Crystal & Symmetry & Method & Hill-averaged shear modulus G$_{H}$ [GPa] & Young's modulus (Voigt–Reuss–Hill average) [GPa] & Single-crystal elastic constant C11 [GPa] & Single-crystal elastic constant C12 [GPa] & Single-crystal elastic constant C44 [GPa] \\
\hline
Tl2NaIrF6 & Fm-3m & DFT (PBEsol) & 17.08 & 46.07 & 95.40 & 28.37 & 10.49 \\